Calculated properties

Formula & System & Functional & Remark & Result \\
\hline
tetragonal Zr3Ge (100) deposited on hexagonal C (0001) & - & r²SCAN+rVV10 & - & ideal work of separation 1.33 J m-2; minimum distance across the interface d_min 2.33 Å; work function of Zr3Ge minus that of C -0.88 eV \\
InAlP2 (001) covered by Rh2Si & - & r²SCAN with HSE06 band edges & this method failed a lab check: a barrier's change between two contacts on one III–V crystal; this method failed a lab check: a barrier's change between two nitrides or other such compounds on Si or Ge & Ec − EF at the interface 1.35 eV; EF − Ev at the interface 0.88 eV \\
ZnO (000-1) covered by Zr5Ge3 & - & r2SCAN meta-GGA & - & interfacial energy per unit area (γ_int) -2.39 J m-2 \\
Li in Ti & - & r2SCAN meta-GGA & - & change in stacking fault energy per unit solute concentration -0.380 mJ/m² per at.%; γSF of the pure metal 349.498 mJ/m²; solute-induced volume change ΔV per solute atom -1.914 Å3 \\
Re (0001) in contact with B-terminated ZrB2 (0001) (aluminium diboride structure) & - & r²SCAN+rVV10 & - & ideal work of separation 5.66 J m-2; work of adhesion (capped at twice the metal surface energy) 5.66 J m-2; Young–Dupré contact angle 40 degrees; interfacial distance 1.81 Å \\
Sn(100) on HfO2(100) (polar orthorhombic hafnia structure) & - & r²SCAN+rVV10 & this method failed a lab check: a work of adhesion's change between two substrates & ideal work of separation 0.41 J m-2; work of adhesion (capped at twice the metal surface energy) 0.41 J m-2; Young–Dupré contact angle 108 degrees \\
SiGe (001) covered by PdGa5 & - & r2SCAN meta-GGA & - & interfacial energy per unit area (γ_int) 0.67 J m-2 \\
F-terminated diamond (001) covered by Mg & - & r2SCAN meta-GGA & - & interfacial energy per unit area (γ_int) -3.20 J m-2 \\
Si0.5Ge0.5/Ge(001) heterojunction with an interfacial Ge or Si atom replaced by In & areal density 1.55 × 10¹⁴ cm⁻² & r2SCAN meta-GGA & the alloy is an ordered stand-in & ΔE_seg (bulk Ge → interface) 0.02 eV; ΔE_seg (Si0.5Ge0.5 bulk → interface) -0.22 eV; impurity energy in bulk Si0.5Ge0.5 relative to bulk germanium 0.24 eV \\
SiGe (110) covered by CuGa2 & - & r²SCAN with HSE06 band edges & this method failed its lab check & Ec − EF at the interface 0.88 eV; EF − Ev at the interface 0.15 eV \\
Pt3Sn on 4H-SiC(000-1) & - & r2SCAN meta-GGA & - & interfacial energy per unit area (γ_int) -0.05 J m-2 \\
InGaAs2 (110) covered by Cr3Si & - & r2SCAN meta-GGA & - & interfacial energy per unit area (γ_int) 2.22 J m-2 \\
NaCl-type ThGe (100) deposited on tetragonal HfO2 (001) & - & r²SCAN+rVV10 & this method failed a lab check: work of separation & ideal work of separation 1.46 J m-2 \\
monoclinic Pt5Se4 (001) deposited on scheelite-type ZrGeO4 (001) & - & r²SCAN+rVV10 & this method failed a lab check: work of separation & ideal work of separation 0.47 J m-2 \\
I4/mmm Sr2ZnN2(001) on Amm2 SrNb6O16(010) & - & r²SCAN+rVV10 & - & ideal work of separation 2.41 J m-2; minimum distance across the interface d_min 1.89 Å; interface dipole barrier -3.92 eV \\
L12 ScRh3 (111) deposited on monoclinic CaGa4O7 (100) & - & r²SCAN+rVV10 & - & minimum distance across the interface d_min 2.20 Å; interface dipole barrier -0.04 eV \\
F-43m ScPdSb(110) on I4/mmm La2O2Te(103) & - & r²SCAN+rVV10 with HSE06 band edges & - & valence band step from La2O2Te to ScPdSb 1.39 eV; conduction band step from La2O2Te to ScPdSb -0.83 eV \\
HfN(111)//GaN(0001) interface, Zn on Ga site & areal density 2.85 × 10¹⁴ cm⁻² & HSE06 hybrid DFT & another sort of site lies lower; a lone dopant may differ; an idealized interface; the same calculation in r2SCAN failed its lab check on Si and Ge & change in electron barrier height upon doping 1.21 eV \\
rhombohedral Bi2Se3 (0001) contacted by hexagonal TaSi2 (0001) & - & r²SCAN+rVV10 with HSE06 band edges & this method failed a lab check: a barrier's change between two metals on one substrate & EF − Ev at the interface 1.18 eV \\
crystalline NbZrN2/a-Al2O3 stack, with 4.5 O/nm² at the interface & - & r2SCAN meta-GGA & a learned potential made the glass; this method failed its lab check & effective workfunction Φ_eff 4.905 eV \\
Fe(110) on Ni2B(101) (CuAl2 structure) & - & r²SCAN+rVV10 & - & ideal work of separation 4.59 J m-2; work of adhesion (capped at twice the metal surface energy) 4.59 J m-2; Young–Dupré contact angle 52 degrees; interfacial distance 1.78 Å \\
interface of Ge with Zn0.1875Mg0.8125S, coherently strained to (110)-oriented Ge & - & HSE06 + SOC & this method failed a lab check: barrier for electrons & conduction band step from Ge to Zn0.1875Mg0.8125S 0.400 eV \\
tetragonal InGaP2 (100) [zincblende (110)]/tetragonal AlInP2 (100) [zincblende (110)] interface & - & r²SCAN+rVV10 with dielectric-dependent hybrid r²SCAN band edges & not checked against measurements & valence band step from AlInP2 to InGaP2 0.31 eV; conduction band step from AlInP2 to InGaP2 -0.16 eV \\
crystalline Hf3NbC4/a-HfO2 stack, with 2 O/nm² at the interface & - & r²SCAN with HSE06 band edges & a learned potential made the glass; doubtful & EF − Ev at the interface 2.957 eV \\